Task: estimate the LDA result for orthorhombic NbSiO4 in No. 65 (remark: doubtful: it includes the strain energy of another functional's geometry).
Answer: heat of formation -2.99 eV/atom

Task: estimate the GGA-PBEsol result for MgCr2O4 in Fd-3m (-1.6% uniaxial strain along [111]) (remark: not the ground state).
Answer: electron effective mass 0.99 m₀

Q: What does GGA-PBE give for tetragonal HfVO4 in No. 115 (remark: doubtful: it includes the strain energy of another functional's geometry)?
A: The heat of formation is -2.78 eV/atom.

Task: estimate the GGA-PBE result for trigonal SrMg2As2 in No. 164.
Answer: lowest zone-center optical phonon frequency (negative if imaginary) 103.5 cm^-1, average ε_∞ 8.853 and direction-averaged n(0) 2.975